Sr$_2$Cu$_3$ZnGe$_4$ (space group P$\bar{4}$m2, No. 115) by r2SCAN -> D(E$_F$) 0.34 per eV per atom
Ba3Pd2Ag7 (space group R-3m) by r2SCAN -> D(E$_F$) 0.52 per eV per atom
rammelsbergite (NiAs$_2$) (space group Pnnm, No. 58) by r2SCAN -> D(E$_F$) 0.39 per eV per atom
Zr5Si2Te (space group I4/mcm) by r2SCAN -> D(E$_F$) 0.65 per eV per atom
Y$_6$Pd$_2$C (space group P2$_1$/c, No. 14) by r2SCAN -> D(E$_F$) 0.97 per eV per atom
Ba3Mg2Zn4 (space group C2/m) by r2SCAN -> D(E$_F$) 0.68 per eV per atom
Ba$_2$AuInTe$_5$ (space group Cmc2$_1$, No. 36) by r²SCAN+rVV10 -> D(E$_F$) 0.19 per eV per atom
Au$_7$Ga$_5$ (space group P$\bar{1}$, No. 2) by r2SCAN -> D(E$_F$) 0.27 per eV per atom
Sr$_8$Mn$_2$FeN$_8$ (space group C2/m, No. 12) by r2SCAN -> D(E$_F$) 0.21 per eV per atom
Sr6Mn2RuO12 (space group C2/m) by r²SCAN+U -> D(E$_F$) 0.040 per eV per atom
Y5Mg4In (space group P4/mmm) by r2SCAN -> D(E$_F$) 0.86 per eV per atom
Hf4Bi2SbP (space group P-3m1) by r2SCAN -> D(E$_F$) 0.26 per eV per atom